Simulation summary

Crystal  Symmetry  Theory  Mean distance from Bi to its 4 nearest neighbours [Å]
Zn2Sn2Bi2PAs  P1  DFT (PBEsol)  2.811
In5SnBiSb2Te  P1  r2SCAN meta-GGA  2.915